InAl2P2Sb (I-4m2) was studied in RPBE, where its CBM effective mass equals 0.13 m0.

Within mBJ, zinc-blende CdTe (F-43m) (+1.5% biaxial strain in the (001) plane, other dimensions held) is found to have a CBM effective mass of 0.14 m0. In the lab, unstrained CdTe (F-43m) shows an electron mass of 0.096 m_e (298 K, density-of-states).

Within DFT (PBEsol), Li8SeO3 (Pm-3m) is found to have a CBM effective mass of 0.56 m0.

Within DFT (PBE), Na₂HCl (P4/mmm) is found to have a CBM effective mass of 0.44 m0.

Cu₃AlGa₂O₆ (copper aluminum gallium oxide) (C2/m) was studied in DFT-LDA, where its CBM effective mass equals 0.57 m0.

SbPS₄ (I4̄) was studied in optB88-vdW, where its CBM effective mass equals 0.88 m0.

rock salt SrTe (Fm3̄m) (pressure: 2 GPa) was studied in WC, where its CBM effective mass equals 0.32 m0.

Within TASK, rock salt BaSe (uniaxially strained by -1.5% along [110]) (remark: doubtful) is found to have a CBM effective mass of 0.41 m0.